Computed values

| formula | symmetry | case | theory | result | experiment |
|---|---|---|---|---|---|
| Zr3MoN6 | Ia-3 | - | r²SCAN | total magnetic moment per atom 0.00 μ_B/atom | - |
| triclinic Fe2Mo3O12(01-1) slab | P-1 | - | r²SCAN+U+rVV10 | γ_surf 0.41 J m⁻² | - |
| Ca2HfZrO6 | R3 | - | r²SCAN | V/N 13.6 Å3/atom | - |
| Ti4TaN6 | C2/m | - | r²SCAN | ρ 6.70 g/cm^3; decomposition energy (negative if stable) 47 meV/atom; cohesive energy (E_coh) 6.73 eV per atom; DOS at EF 0.34 per eV per atom | - |
| hexagonal ScInSe2 | P6_3/mmc | start: HSE06 | G0W0 from HSE06 | minimum direct G0W0 band gap (HSE06 starting point) 2.16 eV; Eg^dir − Eg (HSE06+G0W0) 1.26 eV | - |
| triclinic HfZr3Sn4O12 | P1 | nitrogen dopant on an oxygen site | r²SCAN+rVV10, against HSE06's band edges | dopant acceptor level above the VBM 0.42 eV; depth ΔE of the deepest defect level from the closer of Ec and Ev 0.42 eV | - |
| triclinic Ca2Ge4O9 | P-1 | - | r²SCAN | compression modulus 55 GPa | - |
| hexagonal TaRu3 | P-6m2 | - | r²SCAN | total magnetic moment per atom 0.00 μ_B/atom | - |
| monoclinic HgBe7Te8 | Pm | - | r²SCAN+rVV10 | V/N 23.9 Å3/atom | - |
| triclinic Dy11Y5O24 | P1 | - | r²SCAN | ρ 7.29 g/cm^3; decomposition energy (negative if stable) 2 meV/atom | - |
| cubic KBa3Zn3Al2Si18 | P23 | - | r²SCAN | V/N 21.4 Å3/atom | - |
| orthorhombic Ba3Ge2Se2(100) slab | Amm2 | - | r²SCAN+rVV10 | E_vac − E_VBM 3.81 eV | - |
| rhombohedral YGaSe2 | R-3m | - | DD-r²SCANH with spin-orbit coupling | excess of the smallest direct bandgap over the fundamental bandgap at the DD-r2SCANH level 1.04 eV | - |
| monoclinic CsHg2AuSi2Te6 | P2/c | - | r²SCAN+rVV10 | weighted surface energy of the Wulff shape 0.19 J m⁻²; Wulff area fraction of the main facet family 36 %; equilibrium crystal shape (ECS) flatness 1.27 | - |
| monoclinic Gd2O3 | P2_1/m | - | BEEF-vdW | ρ 8.00 g/cm^3; decomposition energy (negative if stable) 97 meV/atom | Gd2O3 (Ia-3): density = 7.407 g/cm³ (291 K, pycnometry) |
| hexagonal TaMo4C5 | P6_3/mmc | - | r²SCAN | E_f -0.23 eV per atom | - |